Al2 Ga1 In4 P7 (space group R3m), -3% uniaxial strain along [0001], other dimensions held by GGA-PBEsol => m$_{h}$* (harmonic average over directions) 0.233 m_0, energy difference ΔE with respect to the unstrained lattice 9.656 meV/atom, applied uniaxial stress (σ > 0 for tension) -4.453 GPa
Co8 Mo1 Nb1 Ta2 (space group P3m1), -0.8% uniaxial strain along [0001] by GGA-PBEsol => computed VBM–CBM gap 0.0 eV
Au1 Ge1 La1 (space group P6$_{3}$mc) by r²SCAN => ΔE$_{f}$ -1.0 eV atom⁻¹
Sc5InN6 (space group C2/m), -0.8% biaxial strain in the (001) plane by PET-OMAD-S (machine-learned potential) => volume per atom 11 A^3/atom
Cd2SSe (space group P3m1) by WC => m$_{h}$* (harmonic average over directions) 0.230 m_0
Hg1 Pb1 S2 (space group P4/mmm) by PET-MAD-S 1.6 (machine-learned potential) => ΔE$_{f}$ -0.4 eV atom⁻¹
Au1 Pt1 (space group P$\bar{6}$m2), +0.5% uniaxial strain along [0001] by GGA-PBEsol => volume per atom 16 A^3/atom
B1 Ni1 O4 Pb1 (space group Ccc2) by PBE+U => ΔE$_{f}$ -1.7 eV atom⁻¹